Computed values

Crystal & Case & Method & Remark & Result \\
\hline
hydroxylated α-cristobalite SiO2(101) (single silanols, 4.9 OH/nm²) & reaction O-Ta(NtBu)(NEtMe)2* + H2O → O-Ta(NtBu)(NEtMe)(OH)* + HNEtMe (co-reactant's ligand exchange; following O-H* + Ta(NtBu)(NEtMe)3 → O-Ta(NtBu)(NEtMe)2* + HNEtMe; the grafted Ta is bonded to one O of the surface), 1.63 nm² cell & HSE06-D3(BJ)//r2SCAN+rVV10 & the reference surface relaxed to a lower form & lowest unoccupied eigenvalue of the final-state slab (E_vac = 0, any gas-phase product removed) -1.35 eV \\
hydroxylated m-HfO2(-111) slab carrying 2.3 terminal OH and 2.3 bridging OH groups per square nanometre & reaction O-H* + O-ZrCl3* → (O)2ZrCl2* + HCl (later ligand exchange; following O-H* + ZrCl4 → O-ZrCl3* + HCl; the grafted Zr is bonded to two O and one OH of the surface), 1.31 nm² cell & HSE06-D3(BJ)//r2SCAN+rVV10 & - & lowest unoccupied eigenvalue of the final-state slab (E_vac = 0, any gas-phase product removed) -3.23 eV \\
Si(100)-(2×1), with one H on each dimer atom & reaction Si-H* + GaMe3 → Si-Me* + GaHMe2 (ligand's swap with surface hydrogen), 1.18 nm² cell & r2SCAN+rVV10 & its k-points omit Γ, so the gap may be too wide & lowest unoccupied eigenvalue of the final-state slab (E_vac = 0, any gas-phase product removed) -3.40 eV \\
hydroxylated α-Al2O3(0001), with 15.3 bridging OH per nm² & reaction O-H* + O-Al(OMe)2* → (O)2Al(OMe)* + MeOH (later ligand exchange; following O-H* + Al(OMe)3 → O-Al(OMe)2* + MeOH; the grafted Al is bonded to one O and two OH of the surface), 1.37 nm² cell & HSE06-D3(BJ)//r2SCAN+rVV10 & - & lowest unoccupied eigenvalue of the final-state slab (E_vac = 0, any gas-phase product removed) -0.88 eV \\
Ge(100)-(2×1), with one H on each dimer atom & etch step (*Ge)2(*GeH)Ge• + CCl4(g) → (*Ge)2(*GeH)GeCl + CCl3(g) (the dangling bond taking Cl from CCl4), 1.28 nm² cell & HSE06-D3(BJ)//r2SCAN+rVV10 & its k-points omit Γ, so the gap may be too wide & lowest unoccupied eigenvalue of the reacted slab, referenced to the vacuum level, with no gas-phase products present -3.67 eV \\
β-Si3N4(0001) slab with 6.0 NH2 and 6.0 NH surface sites per nm² & reaction N-SiHCl2* + N → N-SiCl2* + NH (hydrogen abstraction by a radical; following N-H* + SiHCl3 → N-SiHCl2* + HCl; the grafted Si is bonded to one NH of the surface), 1.50 nm² cell & HSE06-D3(BJ)//r2SCAN+rVV10 & - & lowest unoccupied eigenvalue of the final-state slab (E_vac = 0, any gas-phase product removed) -2.95 eV \\
4H-SiC(11-20) with an adlayer of H & reaction NH3(g) + H* → NH2* + H2(g) (exchange with a surface group; the two bonds swap partners) at a surface Si atom, 1.07 nm² cell & HSE06-D3(BJ)//r2SCAN+rVV10 & its k-points omit Γ, so the gap may be too wide & lowest unoccupied eigenvalue of the final-state slab (E_vac = 0, any gas-phase product removed) -1.22 eV \\